Calculated properties

compound	theory	binding energy Eb [eV]	program/erase window [V]	log10 of the retention time in seconds	base-10 logarithm of the erase time t_erase in s
fourfold-coordinated N adjacent to Nb in a 5 nm HfO2 film on 3.5 nm of SiO2	r2SCAN (Freysoldt)	0.751	2.60	5.27	-4.84